Computed values

## HfZrO₄ in Pc, #7, Hf-site Al next to O-site N, polar orthorhombic phase, Hf and Zr in alternate (001) planes, charge -1, spin 1/2, on the O site with 2 Hf and 1 Zr at a mean 2.11 Å, about C1 symmetry, nucleus: Zr with 6 O at 2.01 to 2.34 Å and 1 N at 2.25 Å, 2.25 Å from the atom with the most spin
HSE06 hybrid DFT results
remark: this charge is never the stable one; the isotropic part is numerically unsure by about 3 MHz; the isotropic part lacks core polarization
zirconium-91 principal hyperfine coupling (smallest in magnitude): 7.00 MHz
A(⁹¹Zr) principal value (middle in magnitude): 9.57 MHz
largest-magnitude principal value of the ⁹¹Zr hyperfine tensor: 10.2 MHz

## monoclinic ZrO₂, Zr-site Y next to the H interstitial, charge +1, spin 1/2, about C1 symmetry, nucleus: Zr with 7 O at 2.06 to 2.31 Å, 2.13 Å from the atom with the most spin
HSE06 hybrid DFT results
remark: a lower, rearranged state exists; the isotropic part is numerically unsure by about 3 MHz; the isotropic part lacks core polarization
zirconium-91 principal hyperfine coupling (smallest in magnitude): 7.18 MHz
A(⁹¹Zr) principal value (middle in magnitude): 7.74 MHz
largest-magnitude principal value of the ⁹¹Zr hyperfine tensor: 8.57 MHz

## AlN, Al-site Zr next to a N vacancy defect, charge 0, spin 1, about Cs symmetry, nucleus: Zr with 4 N at 2.10 to 2.86 Å, part of the defect and with the most spin
HSE06 hybrid DFT results
remark: hardly checked against measurements for such a metal; much of the isotropic part may be the PAW potential's error; the isotropic part is numerically unsure by about 3 MHz; the orbital term is left out, and may be large; the isotropic part lacks core polarization
zirconium-91 principal hyperfine coupling (smallest in magnitude): -6.43 MHz
A(⁹¹Zr) principal value (middle in magnitude): 10.8 MHz
largest-magnitude principal value of the ⁹¹Zr hyperfine tensor: 17.6 MHz

## zircon (ZrSiO₄), oxygen–silicon divacancy, charge -1, spin 1/2, about C1 symmetry, nucleus: Zr with 8 O at 1.92 to 2.38 Å, 4.51 Å from the atom with the most spin
HSE06 hybrid DFT results
remark: this charge is never the stable one; the isotropic part is numerically unsure by about 3 MHz; the isotropic part lacks core polarization
zirconium-91 principal hyperfine coupling (smallest in magnitude): -3.13 MHz
A(⁹¹Zr) principal value (middle in magnitude): -3.27 MHz
largest-magnitude principal value of the ⁹¹Zr hyperfine tensor: -5.27 MHz